First-principles data

r²SCAN+rVV10 run on Tl3Ac2UTe6 (space group C2/m) finished: density of states effective mass for electrons = 1.6 m₀, CB effective density of states at 300 K = 5.1e+19 cm^-3, energy distance to the next-lowest conduction band with the same spin orientation = 0.02 eV, effective mass of holes = 29 m₀, hole density-of-states effective mass = 11 m₀, VB effective density of states at 300 K = 9.8e+20 cm^-3
r²SCAN+rVV10 run on MnGe2Te4 (space group R-3m) (remark: metallic, and in good metals electrons carry most of the heat) finished: B/G = 1.80, compressional wave velocity = 3.13 km s⁻¹, transverse elastic wave velocity vt = 1.77 km s⁻¹, Debye velocity = 1.97 km s⁻¹, characteristic Debye temperature Θ = 195 K, minimal lattice thermal conductivity (k_min) = 0.41 W/m·K
r2SCAN run on Ce3Ga4Cl (space group I4/mcm) finished: formation energy per atom = -1.07 eV/atom
r2SCAN run on Hf10Ge7 (space group P-31m) finished: worst-axis ρ0λ = 41.8 ×10⁻¹⁶ Ω m²
r2SCAN run on Nb₆OsPt (space group Pm3̄) finished: volume-specific absorption cross-section σ_abs/V of a small sphere in H₂O (400–700 nm) = 9.8 μm²/μm³, volume-specific absorption cross-section σ_abs/V of a small sphere in H₂O (700–1350 nm) = 2.7 μm²/μm³
HSE06 run on C16H24N6O6S2 (space group P-1) finished: calculated minimum direct band gap = 5.17 eV, calculated Eg^SOC = 5.04 eV
r2SCAN run on NbRh₄Zn₃ (space group P4/mmm) (remark: metallic, and in good metals electrons carry most of the heat) finished: B/G = 2.56, compressional wave velocity = 5.52 km s⁻¹, transverse elastic wave velocity vt = 2.80 km s⁻¹, Debye velocity = 3.14 km s⁻¹, characteristic Debye temperature Θ = 389 K, minimal lattice thermal conductivity (k_min) = 1.1 W/m·K
r²SCAN+U run on Ba₇Mn(BO₃)₆ (space group R3̄) finished: mean Bader basin volume V_Bader of Ba = 24.0 Å3, mean Bader basin volume V_Bader of Mn = 7.0 Å3, mean Bader basin volume V_Bader of B = 1.7 Å3, mean Bader basin volume V_Bader of O = 15.6 Å3
r2SCAN run on CaPdCuGe₂ (space group I4̄m2) finished: Ca-3d N(EF) per eV per Ca atom = 0.37, Pd-4d N(EF) per eV per Pd atom = 0.34, Cu-3d N(EF) per eV per Cu atom = 0.17, Ge-4s N(EF) per eV per Ge atom = 0.048, Ge-4p N(EF) per eV per Ge atom = 0.49
r2SCAN run on Ca₂Au₃Zn (space group Pmm2) finished: avg. Bader charge (Ca) = 1.45 e, avg. Bader charge (Au) = -0.97 e, avg. Bader charge (Zn) = 0.01 e
r²SCAN+rVV10 run on C₁₀H₁₆CoN₂O₄S₄ (space group P2₁/c) finished: cell volume per atom = 10.4 A^3/atom
r²SCAN + SOC run on CsNbSBr4 (space group C2) finished: hole-band spin splitting = 39 meV, energy separation of the spin-split conduction bands = 0.00 meV, conduction band spin splitting parameter αc = 0.07 eV Å